First-principles data

amorphous Si35N33H21C11 at 2.658 g/cm³ was studied in r2SCAN+rVV10 (remark: a learned potential made the glass), where its harmonic heat capacity (100 K) equals 0.178 J/(g K), its harmonic heat capacity (150 K) equals 0.345 J/(g K), its harmonic heat capacity (200 K) equals 0.506 J/(g K), its harmonic heat capacity (250 K) equals 0.652 J/(g K), its harmonic heat capacity (300 K) equals 0.778 J/(g K) and its harmonic heat capacity (400 K) equals 0.972 J/(g K).

amorphous Ge84Pb16 oxide was studied in r2SCAN+rVV10 (remark: a learned potential made the glass; this method failed its lab check; its conductivities tend to be low), where its Allen-Feldman thermal conductivity at 300 K equals 0.518 W/(m K) and its thermal diffusivity at 300 K equals 0.266 mm²/s.

a-PTeSe (atomic ratio P:Te:Se = 13:76:11) was studied in r2SCAN with HSE06's shift (remark: a learned potential made the glass), where its refractive index at 1550 nm equals 4.687.

Within r2SCAN with HSE06's shift, a-Hf–La–O (20.1 at.% Hf, 15.8 at.% La and 64 at.% O) (remark: a learned potential made the glass) is found to have a calculated Tauc gap of 5.411 eV and a refractive index at 633 nm of 2.062.